Calculated properties

Q: What does PBEsol ΔSCF on r²SCAN+rVV10 geometries give for a surface Ta atom (bonded to 5 N, and to O of the adsorbate; 0.6 Å below the adsorbate-free surface's top heavy atom) beside intact adsorbed MeOH on clean, distorted cubic TaN(100) surface (adsorbed at a surface density of 0.65 × 10¹⁴ per cm²) (remark: its lab check passed, but had no case like this; the thin slab distorts; the surface is metastable, as it has a lower form; the slab is probably too thin, so it may be 0.4 eV off)?
A: The Ta 4f7/2 binding energy shift relative to the substrate peak is -0.12 eV.